Simulation summary

Within r²SCAN+rVV10, the etch step (*Si)2(*SiCl)GeCl + Cl2(g) → (*Si)2GeCl2 + *SiCl2 (Cl2 breaking the Ge-Si dimer bond) on Si$_{0.5}$Ge$_{0.5}$(100)-(2×1), with one Cl on each dimer atom (starting geometry around one Ge atom: Ge-Cl bond of 2.16 Å, Ge-Si bonds of 2.40, 2.41 and 2.46 Å, in a cell of 1.22 nm²) (remark: one random arrangement of the alloy) is found to have a ZPE correction to the activation energy from the adsorbed state of -0.01 eV, a change in zero-point energy from the separated reactants to the transition state of 0.00 eV, a zero-point energy change upon adsorption prior to reaction of 0.01 eV and a zero-point energy correction to the reaction energy, from separated reactants to product of 0.04 eV. The etch step (*O)3Si(OH) + HF(g) → (*O)3SiF + H2O(g) (HF replacing OH, with a neighbouring group of the surface as the proton's relay) on hydroxylated α-cristobalite SiO$_{2}$(101) with 4.9 single silanols per nm² (lateral cell area of 1.63 nm²) was studied in r²SCAN+rVV10, where its ZPE correction to the activation energy from the adsorbed state equals 0.00 eV, its change in zero-point energy from the separated reactants to the transition state equals 0.10 eV, its zero-point energy change upon adsorption prior to reaction equals 0.1 eV and its ΔZPE of reaction (separated reactants → separated products) equals 0.00 eV.